First-principles data

Compound & Method & Remark & Segregation energy, E_seg, with respect to the most stable bulk site in W (negative for attraction) [eV] \\
\hline
F diffusion along the Σ17 (530)[001] symmetric tilt grain boundary in bcc W & PBEsol & the same calculation in r2SCAN missed its lab check & -2.83 \\